Computed values

alpha-alumina, Si–H complex (Si_Al–H_i), charge -1, spin 1/2, about C3 symmetry, nucleus: Al with 6 O at 1.84 to 1.98 Å, 3.2 Å from the atom with the most spin, mean of 3 alike / HSE06 (remark: the sign means little, as η is near 1) / ²⁷Al nuclear quadrupole coupling constant (NQCC): 1.99 MHz / asymmetry parameter of the electric-field-gradient (EFG) tensor: 0.91